MoGeSi (I4mm) | GGA-PBEsol | formation energy: -0.40 eV/atom